At the r2SCAN level, an O atom (bonded to 2 In, 1 Ga and 1 Zn; 2.95 Å from the defect) at interstitial H (charge +1; as a hydroxyl; nearest metals Ga at 2.5 Å, Zn at 2.7 Å, Zn at 2.7 Å, In at 2.8 Å and Zn at 2.8 Å) in amorphous phase of InGaZnO4 (3 K/ps quench) (remark: not checked against measurements; a learned potential made the glass; without the cell's charged background, about 0.2 eV higher per unit of positive charge; with the core hole its sign may differ) shows an initial-state oxygen 1s core-electron binding energy minus its mean value in the film without defects of 0.20 eV and an O 1s binding energy shift in the initial-state approximation, relative to the same atom without the defect of 0.00 eV.